DFT results

α-cristobalite SiO2(101) with 4.9 single silanols per nm², Si atom (in C2H7NSi; bonded to H and N, and to O of the surface) of the adsorbed product of the step O-SiH(NMe2)2* + H → O-SiH(NMe2)* + HNMe2 (earlier: SiH(NMe2)3 binds at O-H and loses NMe2 as HNMe2), coverage 0.61 per nm² | r2SCAN ΔSCF on r2SCAN+rVV10 geometries (remark: not checked against measurements; the product may have lower forms) | core-level Si 2p3/2 binding-energy shift (relative to Si bonded to H and 3 N in gaseous SiH(NMe2)3) 1.54 eV | initial-state part of the Si 2p3/2 shift (relative to Si bonded to H and 3 N in gaseous SiH(NMe2)3) 1.92 eV | final-state (screening) part of the Si 2p3/2 shift (relative to Si bonded to H and 3 N in gaseous SiH(NMe2)3) -0.38 eV